Simulation summary

crystal, case, functional, remark, relative energy E_rel (bulk P42/mnm rutile = 0) [meV per cation]
free-standing rutile (P42/mnm) TiO2(110) slab with 3 cation layers, no adsorbates, one-shot HSE06 on r2SCAN+rVV10 orbitals and geometries, not checked against measurements; these methods wrongly put other TiO2 phases below rutile, 329.4